Computed values

BaCa2Na3P2Sb in No. 38; MACE-MPA-0 (machine-learned potential); isotropic shear modulus μ (Hill approximation) 24.24 GPa; Young's modulus E in the Hill approximation 60.20 GPa; maximum phonon frequency at Γ (simulation cell) 233.8 cm⁻¹; formation energy referenced to the P-62m phases of Na3Ba3P2Sb and Na3Ca3P2Sb 7.094 meV atom⁻¹; isotropic Poisson ratio (VRH) 0.242; longitudinal wave speed c_L in a polycrystal 4.686 km/s
CuPZr2 in No. 38; PET-OMat-S (machine-learned potential); isotropic shear modulus μ (Hill approximation) 75.70 GPa; Young's modulus E in the Hill approximation 192.2 GPa; isotropic Poisson ratio (VRH) 0.270; longitudinal wave speed c_L in a polycrystal 5.983 km/s; transverse elastic wave velocity in the polycrystal 3.360 km/s; Debye temperature derived from elastic moduli 431.7 K
AgKTe in No. 194; SevenNet-0 (machine-learned potential); isotropic shear modulus μ (Hill approximation) 9.47 GPa; Young's modulus E in the Hill approximation 24.53 GPa; single-crystal elastic constant C11 53.76 GPa; single-crystal elastic constant C12 31.87 GPa; single-crystal elastic constant C13 6.90 GPa; single-crystal elastic constant C33 18.70 GPa
Hg3MgS4 in No. 215; DFT (LDA); isotropic shear modulus μ (Hill approximation) 16.09 GPa; Young's modulus E in the Hill approximation 44.60 GPa; single-crystal elastic constant C11 76.95 GPa; single-crystal elastic constant C12 59.54 GPa; single-crystal elastic constant C44 24.25 GPa
AgInN2Ti4 in No. 187; PET-OMat-S (machine-learned potential); isotropic shear modulus μ (Hill approximation) 72.52 GPa; Young's modulus E in the Hill approximation 183.7 GPa; single-crystal elastic constant C11 243.4 GPa; single-crystal elastic constant C12 70.73 GPa; single-crystal elastic constant C13 81.25 GPa; single-crystal elastic constant C33 227.1 GPa
As2CsMg2Rb in No. 99; PET-OMAD-S (machine-learned potential); isotropic shear modulus μ (Hill approximation) 15.02 GPa; Young's modulus E in the Hill approximation 36.83 GPa; single-crystal elastic constant C11 56.24 GPa; single-crystal elastic constant C12 9.26 GPa; single-crystal elastic constant C13 13.01 GPa; single-crystal elastic constant C33 27.64 GPa
ScGa2AlN4 in P-4m2; MACE-MPA-0 (machine-learned potential); isotropic shear modulus μ (Hill approximation) 65.37 GPa; Young's modulus E in the Hill approximation 171.3 GPa; single-crystal elastic constant C11 310.3 GPa; single-crystal elastic constant C12 52.04 GPa; single-crystal elastic constant C13 117.9 GPa; single-crystal elastic constant C33 175.6 GPa
AsGaGeTe in No. 156; rev-vdW-DF2; isotropic shear modulus μ (Hill approximation) 20.67 GPa; Young's modulus E in the Hill approximation 51.17 GPa; single-crystal elastic constant C11 90.89 GPa; single-crystal elastic constant C12 24.07 GPa; single-crystal elastic constant C13 23.26 GPa; single-crystal elastic constant C33 26.60 GPa
B4MoV in No. 71; PET-OMat-S (machine-learned potential); isotropic shear modulus μ (Hill approximation) 163.0 GPa; Young's modulus E in the Hill approximation 407.8 GPa; isotropic Poisson ratio (VRH) 0.251; longitudinal wave speed c_L in a polycrystal 8.819 km/s; transverse elastic wave velocity in the polycrystal 5.086 km/s; Debye temperature derived from elastic moduli 828.7 K
Cs2PdSe2 in No. 71; PET-OMAD-S (machine-learned potential); isotropic shear modulus μ (Hill approximation) 12.40 GPa; Young's modulus E in the Hill approximation 32.32 GPa; isotropic Poisson ratio (VRH) 0.304; longitudinal wave speed c_L in a polycrystal 2.788 km/s; transverse elastic wave velocity in the polycrystal 1.480 km/s; Debye temperature derived from elastic moduli 156.6 K
TiZrV2Si2 in I4mm; MACE-MPA-0 (machine-learned potential); isotropic shear modulus μ (Hill approximation) 77.14 GPa; Young's modulus E in the Hill approximation 195.1 GPa; single-crystal elastic constant C11 189.2 GPa; single-crystal elastic constant C12 132.4 GPa; single-crystal elastic constant C13 81.50 GPa; single-crystal elastic constant C33 275.6 GPa
CGa2NZr4 in No. 164; DFT-PBEsol; isotropic shear modulus μ (Hill approximation) 95.39 GPa; Young's modulus E in the Hill approximation 234.8 GPa; single-crystal elastic constant C11 271.7 GPa; single-crystal elastic constant C12 78.04 GPa; single-crystal elastic constant C13 91.82 GPa; single-crystal elastic constant C33 241.2 GPa
CoNb4 in No. 87; PET-OMat-S (machine-learned potential); isotropic shear modulus μ (Hill approximation) 33.95 GPa; Young's modulus E in the Hill approximation 95.84 GPa; single-crystal elastic constant C11 230.7 GPa; single-crystal elastic constant C12 158.0 GPa; single-crystal elastic constant C13 147.8 GPa; single-crystal elastic constant C33 252.0 GPa
Mo4Cu in I4/m; EAM (force field); isotropic shear modulus μ (Hill approximation) 99.17 GPa; Young's modulus E in the Hill approximation 253.6 GPa; single-crystal elastic constant C11 317.1 GPa; single-crystal elastic constant C12 123.5 GPa; single-crystal elastic constant C13 122.1 GPa; single-crystal elastic constant C33 348.5 GPa
CrNb2Zn in No. 123; PET-OMat-S (machine-learned potential); isotropic shear modulus μ (Hill approximation) 34.08 GPa; Young's modulus E in the Hill approximation 95.37 GPa; single-crystal elastic constant C11 238.8 GPa; single-crystal elastic constant C12 117.9 GPa; single-crystal elastic constant C13 136.7 GPa; single-crystal elastic constant C33 175.2 GPa
Ge2Pb in No. 164; PET-MAD-S 1.6 (machine-learned potential); isotropic shear modulus μ (Hill approximation) 21.61 GPa; Young's modulus E in the Hill approximation 56.37 GPa; single-crystal elastic constant C11 81.99 GPa; single-crystal elastic constant C12 32.78 GPa; single-crystal elastic constant C13 30.37 GPa; single-crystal elastic constant C33 80.60 GPa
Zr3PtCu2Zn3 in P-62m; PET-OMat-S (machine-learned potential) (remark: doubtful: it relaxed to a cell whose proportions differ from the given one's by over 8%); isotropic shear modulus μ (Hill approximation) 43.03 GPa; Young's modulus E in the Hill approximation 116.0 GPa; single-crystal elastic constant C11 191.0 GPa; single-crystal elastic constant C12 81.84 GPa; single-crystal elastic constant C13 117.5 GPa; single-crystal elastic constant C33 135.0 GPa
CsF6I in No. 148; DFT (LDA); isotropic shear modulus μ (Hill approximation) 8.99 GPa; Young's modulus E in the Hill approximation 24.28 GPa; single-crystal elastic constant C11 54.31 GPa; single-crystal elastic constant C12 22.13 GPa; single-crystal elastic constant C13 9.25 GPa
WGeSi in Cmmm; PET-OMat-S (machine-learned potential); isotropic shear modulus μ (Hill approximation) 138.3 GPa; Young's modulus E in the Hill approximation 333.7 GPa; isotropic Poisson ratio (VRH) 0.207; longitudinal wave speed c_L in a polycrystal 5.873 km/s; transverse elastic wave velocity in the polycrystal 3.571 km/s; Debye temperature derived from elastic moduli 481.4 K
BaYO2Cl in P4mm; PET-MAD-S 1.6+D3(BJ) (machine-learned potential); isotropic shear modulus μ (Hill approximation) 21.67 GPa; Young's modulus E in the Hill approximation 56.73 GPa; single-crystal elastic constant C11 98.33 GPa; single-crystal elastic constant C12 47.99 GPa; single-crystal elastic constant C13 36.04 GPa; single-crystal elastic constant C33 47.83 GPa
BaSr2CoSi2O8 in P-3m1; MACE-MPA-0 (machine-learned potential); isotropic shear modulus μ (Hill approximation) 43.15 GPa; Young's modulus E in the Hill approximation 112.9 GPa; single-crystal elastic constant C11 151.6 GPa; single-crystal elastic constant C12 79.87 GPa; single-crystal elastic constant C13 52.16 GPa; single-crystal elastic constant C33 214.7 GPa
CaO6SiTe in No. 149; PET-MAD-S 1.6 (machine-learned potential); isotropic shear modulus μ (Hill approximation) 69.29 GPa; Young's modulus E in the Hill approximation 175.6 GPa; single-crystal elastic constant C11 315.5 GPa; single-crystal elastic constant C12 124.6 GPa; single-crystal elastic constant C13 57.08 GPa; single-crystal elastic constant C33 141.2 GPa
Sc3Ir3Rh3Al2Ga in Imm2; MACE-MPA-0 (machine-learned potential); isotropic shear modulus μ (Hill approximation) 80.93 GPa; Young's modulus E in the Hill approximation 212.8 GPa; maximum phonon frequency at Γ (simulation cell) 323.6 cm⁻¹; formation energy referenced to the F-43m phases of ScIrRhGa and ScIrRhAl -0.734 meV atom⁻¹; isotropic Poisson ratio (VRH) 0.314; longitudinal wave speed c_L in a polycrystal 5.357 km/s
LaP2Sn in No. 123; DFT-PBEsol; isotropic shear modulus μ (Hill approximation) 29.67 GPa; Young's modulus E in the Hill approximation 78.44 GPa; maximum phonon frequency at Γ (simulation cell) 267.9 cm⁻¹; isotropic Poisson ratio (VRH) 0.322; longitudinal wave speed c_L in a polycrystal 4.582 km/s; transverse elastic wave velocity in the polycrystal 2.348 km/s